## alpha-AgSbS2 [C2/c]
TASK results
theoretical TASK band gap indirectness (E_dir − Eg): 0.16 eV

## Ca6TiO8 [Fm-3m]
TASK results
theoretical TASK band gap indirectness (E_dir − Eg): 0.00 eV

## Cd3BeS4 [P-43m]
TASK results
theoretical TASK band gap indirectness (E_dir − Eg): 0.02 eV

## GaTiTaO6 [P42nm]
TASK results
theoretical TASK band gap indirectness (E_dir − Eg): 0.00 eV

## Sr3Si9B36C [R3m]
TASK results
theoretical TASK band gap indirectness (E_dir − Eg): 0.25 eV

## LiTaO2 [P63/mmc]
TASK results
theoretical TASK band gap indirectness (E_dir − Eg): 0.00 eV

## Ra3TiTa4O15 [Pc]
TASK results
theoretical TASK band gap indirectness (E_dir − Eg): 0.32 eV

## K2W2O7 [P21/c]
TASK results
theoretical TASK band gap indirectness (E_dir − Eg): 0.58 eV